Simulation summary

DFT-PBEsol predicts that the band of the bend of CH bonded to two C and Ru (mixed with the Si-O stretch of OH bonded to Ru and Si; the 5th highest in wavenumber of 5 such; 6 modes per cell) at the reacting site after the step O-H* + RuCp2 → O-Ru(C5H5)* + CpH on α-cristobalite SiO2(101) surface with 4.9 single silanol groups per nm² (1.6 nm² cell) (remark: such values missed their lab check in r2SCAN+rVV10; the product may have lower forms) has a harmonic freq. (intensity-weighted avg.) of 819 cm^-1.